With r²SCAN + Boltzmann transport, we obtain for bare, flat fcc Al(111) surface (primitive surface unit cell) (remark: this method missed its lab check) a diffuseness 1 - p of electron scattering (share of drift momentum lost, 0 if specular) of 0.484, an added resistivity times thickness per surface of a thick film of 4.58 μΩ cm nm, a diffuseness 1 - p of electron scattering (share of drift momentum lost, 0 if specular) (before relaxation) of 0.484 and an added resistivity times thickness per surface of a thick film (if it were fully diffuse) of 9.47 μΩ cm nm.
Calculations on the perovskite compound TbScO3 (single-domain Pnma phase at 0 K, lattice fixed at its stress-free parameters, a ≤ b ≤ c in pseudocubic notation) with r²SCAN+rVV10 with PBEsol's Born charges and ε∞ yield a static permittivity along a of 23.1, a static permittivity along b of 23.1 and a static permittivity along c of 28.6.
Calculations on layered hexagonal (held flat) AlN with B on 25% of the cation sites, with the dopants filling adjacent basal planes in turn (stress-free, Al36B12N48 cell) with HSE06 on r²SCAN+rVV10 geometries (remark: not checked against measurements) yield an energy relative to the wurtzite phase of 561.9 meV per formula unit.
Calculations on an O atom (of a hydroxyl; neighbours Zn at 2.09 Å (which has 4 O), In at 2.18 Å (5 O), In at 2.23 Å (5 O); H at 1.027 Å; 1.03 Å from the defect) at interstitial H (charge +1; as a hydroxyl; nearest metals In at 2.4 Å, In at 2.6 Å, Zn at 2.8 Å, Zn at 2.8 Å and Ga at 2.8 Å) in non-crystalline InGaZnO4 formed by cooling at 270 kelvin per picosecond with LAK on r²SCAN geometries (remark: such values missed their lab check; a learned potential made the glass; the sign means little, as η is near 1) yield a quadrupole coupling C_Q of ¹⁷O of 3.41 MHz and a field-gradient asymmetry η of 0.95.
With PBEsol + Boltzmann transport with a constant relaxation time, we obtain for LaZnGa in P63/mmc (structure optimized with r2SCAN) (remark: the same calculation in r2SCAN missed its lab check on Hall coefficients for a constant mean free path; the mean Hall coefficient's sign depends on the scattering that is assumed) an ordinary weak-field Hall coefficient at 295 K (negative if electron-like) (field along a) of 4.31 ×10⁻¹⁰ m³/C, an ordinary weak-field Hall coefficient at 295 K (negative if electron-like) (field along c) of 10.5 ×10⁻¹⁰ m³/C and an ordinary weak-field Hall coefficient at 295 K (negative if electron-like) (averaged over directions) of 6.38 ×10⁻¹⁰ m³/C.
With ωB97M-V//ωB97X-D3(BJ), we obtain for gaseous ZnCl2(AsH3) (name: (arsine)dichlorozinc) a Cl 3p share of the orbital emptied by vertical ionization of 60 %, a As 4p share of the orbital emptied by vertical ionization of 24 %, a As 4s share of the orbital emptied by vertical ionization of 6 %, a H 1s share of the orbital emptied by vertical ionization of 4 %, a Zn 3d share of the orbital emptied by vertical ionization of 4 % and a root-mean-square radius of the orbital emptied by vertical ionization of 2.5 Å.
With B3LYP-D4/C-PCM, we obtain for the transition state of the second step of aqueous silicon–nitrogen bond cleavage by H2SO4 in the silicon nitride model compound Si(NH2)3–NHSiH3 (3 further explicit waters, etchant at 1 mol/L, its parts already together, associative path; at this point: H transfer) a Si-N distance (bond to the leaving group) of 1.716 Å and a magnitude of the imaginary frequency of 484 cm-1.
With LDA on r²SCAN geometries, we obtain for the (0001) intrinsic stacking fault with ...ABABCACA... stacking in zirconium in P63/mmc (in-plane biaxial strain of −2% (negative = compressive)) (remark: not checked against measurements) a fault energy of 169 mJ/m².
Calculations on the reaction cyclo[CH(SiCl)CHCHCHCH]* → (Cp)* + SiCl* on Si-terminated C54-TiSi2(111) with harmonic transition-state theory on optB88-vdW//rev-vdW-DF2 (remark: the same calculation in rev-vdW-DF2 missed its lab check on barriers; the surface itself rearranges) yield a log10 of the backward rate constant in s⁻¹ (300 °C, per site at unit coverages) of 6.5.
With LAK + Landauer transport, we obtain for the asymmetric 90° grain boundary (1 0 0)/(0 1 0) in δ-Ni2Si (remark: the same calculation in r2SCAN missed its lab check on pure metals' clean boundaries; a form of nearly equal energy has another resistance; may not be converged) a specific resistance of 2.40 fΩ m², a mean electron reflection probability (incident from the (1 0 0) grain) of 61.6 %, a mean electron reflection probability (incident from the (0 1 0) grain) of 59.8 % and a Landauer conductance per area of 0.2530 ×10¹⁵ S/m².
With optB88-vdW//r²SCAN+rVV10, we obtain for a full inhibitor layer of butanethiol (bound by BuSH + F* → C4H9S* + HF) on amorphous HfO2 with 6.7 × 10¹⁴ F atoms/cm² (1.19 nm² supercell, coverage of 4.2 molecules/nm²) (remark: r2SCAN+rVV10 missed its lab check on layers' densities and losses; one patch of a glass that a learned potential made; sensitive to the site; the full layer is unfavourable at 200 °C and 100 Pa; the slab has a lower form; this layer may not form) a mean reaction energy per molecule of 0.26 eV and a reaction energy of putting back the most weakly held molecule of 0.52 eV.
Calculations on the aqueous oxidation of the Si-Si bond of Si(SiH3)(OH)2-SiH3 (a cluster model of silicon) by peracetic acid (3 further explicit waters, etchant at 1 mol/L, multistep oxidation) with ωB97M-V/SMD//B3LYP-D4 (remark: this method missed its lab check; the change with temperature is unreliable) yield a Gibbs energy barrier at 80 °C (largest rise from the reactants or any minimum reached first) of 86.2 kJ/mol and a log10 of the Eyring rate per bond in s⁻¹ (80 °C, 1 mol/L of etchant) of 0.1.
Calculations on amorphous In2O3 with an O vacancy (number of atoms: 180, sample index: 5) with HSE06 (relaxed in HSE06) + transition-state theory with r²SCAN prefactors (remark: a learned potential made the glass; not checked against measurements) yield an activation energy of the defect's diffusivity (charge +2, 100 to 400 °C) of 1.14 eV and a log10 of the diffusivity's Arrhenius prefactor in cm²/s (charge +2, 100 to 400 °C) of -1.6.
Calculations on perovskite (CaTiO3)_8 containing 1 substitutional Hf at Ti positions (sp. gr. P1, zero external stress) with PBEsol (remark: not checked against measurements) yield a calculated band gap of 2.55 eV.
With PBE0-D3(BJ)/SMD//B3LYP-D4, we obtain for the formation of HCl and Si(OOH)(SiH3)3 from H2O2 and SiCl(SiH3)3 in aqueous solution (undissociated species, c = 1 mol/L, pure H2O as implicit solvent only) (remark: checked against only a few measurements) a Gibbs energy of reaction at 25 °C of 42.6 kJ/mol.
Calculations on the Cl_Sb defect in zincblende gallium antimonide with DD-RSH-CAM yield a distance from the Cl atom to its nearest neighbour, Ga (charge -2) of 2.43 Å and a displacement of the Cl atom from the lattice site (charge -2) of 1.55 Å.
Calculations on the aqueous NbO(OH)2-ONbO(OH)2 + HF2⁻ reaction (Nb–O cleavage, Nb2O5 cluster model) (3 additional explicit water molecules, 1 M etchant, pathway in which the metal first binds the incoming group) with r²SCAN-D4/SMD//B3LYP-D4 (remark: this method missed its lab check; the change with temperature is unreliable; the metal has fewer neighbors than in many solids, so may react far more easily than its film; the metal may hold too few waters; ωB97M-V's barriers on metals are below measured ones; forms with a further bridge, which can be much lower, were left out) yield a log10 of the Eyring rate per bond in s⁻¹ (80 °C, 1 mol/L of etchant) of 6.7.
With r2SCAN, we obtain for an O atom (bonded to 2 In and 2 Zn at 2.01 to 2.31 Å) in indium zinc oxide (amorphous, 1 In per 1 Zn) (pristine structure from quench run 3) (remark: such values missed their lab check; a learned potential made the glass) a quadrupole coupling C_Q of ¹⁷O of -1.77 MHz and a field-gradient asymmetry η of 0.68.
Calculations on tetragonal (P42/nmc) HfO2 with Si on 12.5% of the cation sites, with the dopants filling adjacent cation planes in turn, normal to the polar phase's a axis (stress-free, Hf28Si4O64 cell) with HSE06 on r²SCAN+rVV10 geometries (remark: not checked against measurements; the tetragonal cell is distorted, and is tetragonal only on average) yield a highest filled level relative to the polar Pca21 phase's (aligned at the anions) of -0.10 eV and a lowest empty level relative to the polar Pca21 phase's (aligned at the anions) of 0.23 eV.
Calculations on F trapped at a vacancy of Hf in HfN in Fm-3m with r2SCAN (remark: not checked against measurements) yield a log10 of the vacancies per host atom needed to trap half of the F (100 °C) of -21.9, a log10 of the vacancies per host atom needed to trap half of the F (400 °C) of -12.7 and a log10 of the vacancies per host atom needed to trap half of the F (800 °C) of -8.4.
Calculations on [InCl5(H2O)]2- in aqueous media (octahedral coordination, spin singlet) with B3LYP-D4/C-PCM with no outer waters yield a shortest bond length from In to Cl of 2.514 Å, a longest bond length from In to Cl of 2.559 Å and a bond length from In to water of 2.453 Å.
With r2SCAN, we obtain for Sc on Si's site in diamond cubic Si in Fd-3m (net spin 0 μB at charge +1 and 1 μB at charge 0, in a metastable form at charge +1) (remark: one charge would lose its carrier to a band; such energies were too low in their lab check) a vertical emission energy if radiative (electron capture at charge +1) of 0.72 eV and a vertical photoionization energy (hole release from charge +1) of 0.05 eV.
With r²SCAN with semicore states, we obtain for an O atom (bonded to 4 In at 2.10 to 2.65 Å) in amorphous In-Ga-Zn oxide (In:Ga:Zn = 2:2:1) (defect-free, quenched sample 7) (remark: such values missed their lab check; a learned potential made the glass) a quadrupole coupling C_Q of ¹⁷O of 3.34 MHz.
With binary-encounter-Bethe (BEB) theory on Hartree-Fock orbitals with an ωB97M-V threshold, we obtain for gaseous MoOI2 (name: diiodooxomolybdenum) (remark: not checked against measurements; its ionization threshold is unsure; Hartree-Fock's electronic state may differ from DFT's) a peak total electron-impact ionization cross section of 14.9 Å² and an electron energy at the peak of the ionization cross section of 62 eV.